DFT results

compound & space group & system & functional & result \\
\hline
HfZrCSb & P$\bar{3}$m1 & - & MACE-MPA-0 (machine-learned potential) & lowest zone-center optical phonon frequency (negative if imaginary) 64.82 cm-1 \\
K$_{6}$CdTe$_{4}$ & P6$_{3}$mc & neutral K vacancy (9-fold site), supercell of 44 atoms & r2SCAN & average outward displacement of the defect's nearest neighbors -0.083 Å; maximum host-atom displacement Δr$_{max}$ 0.380 Å \\